Simulation summary

barium rhodium oxide (Ba3RhO) (Pnma) by r2SCAN+rVV10 → net magnetic moment μ 0.00 μB per atom
strontium yttrium telluride (SrYTe2) (R-3m) by PBE → net magnetic moment μ 0.00 μB per atom
magnesium copper arsenide (MgCuAs) (Pnma) by r2SCAN → net magnetic moment μ 0.00 μB per atom
bismuth rhodium telluride (BiRhTe) (P213) by r2SCAN+rVV10 → net magnetic moment μ 0.00 μB per atom
intermetallic PtAl12 (Cmmm) by r2SCAN → net magnetic moment μ 0.00 μB per atom
Al4GeO18As4 (P1) by r2SCAN → net magnetic moment μ 0.00 μB per atom
Mo5B2As (I4/mcm) by r2SCAN+rVV10 → net magnetic moment μ 0.00 μB per atom
Li2BaCaH6 (Cm) by PBEsol → net magnetic moment μ 0.00 μB per atom
technetium aluminum germanide (TcAlGe) (Fdd2) by r2SCAN → net magnetic moment μ 0.00 μB per atom
rhodium indium germanide (Rh3In4Ge3) (R-3m) by r2SCAN → net magnetic moment μ 0.00 μB per atom
lead lutetium vanadium oxide (PbLu3V4O16) (I-42d) by r2SCAN → net magnetic moment μ 0.04 μB per atom
platinum indium phosphide (Pt8In2P) (P4/mmm) by r2SCAN → net magnetic moment μ 0.00 μB per atom
alpha-SnSe (Pnma) by r2SCAN+rVV10 → net magnetic moment μ 0.00 μB per atom
sodium hafnium oxide (Na2HfO3) (C2/c) by r2SCAN → net magnetic moment μ 0.00 μB per atom
Zn2HfTiN4 (Pmn21) by HSE06+D3 → net magnetic moment μ 0.00 μB per atom
RhSn (Pm-3m) by r2SCAN+rVV10 → net magnetic moment μ 0.00 μB per atom
Bi9Zn2Br9 (P321) by r2SCAN → net magnetic moment μ 0.00 μB per atom
Bi2Ge3O9 (P63/m) by r2SCAN → net magnetic moment μ 0.00 μB per atom
intermetallic Ca3Pd13 (Im-3m) by r2SCAN → net magnetic moment μ 0.00 μB per atom
Rb3TlAs2 (Ibam) by r2SCAN+rVV10 → net magnetic moment μ 0.00 μB per atom
Zn2Sr4SiSb3 (Cm) by PBEsol → net magnetic moment μ 0.00 μB per atom
L21 AlVNi2 by r2SCAN → net magnetic moment μ 0.00 μB per atom
LaTeF (P-6m2) by r2SCAN → net magnetic moment μ 0.00 μB per atom
rhodium copper arsenide (RhCuAs4) (P2/m) by r2SCAN+rVV10 → net magnetic moment μ 0.00 μB per atom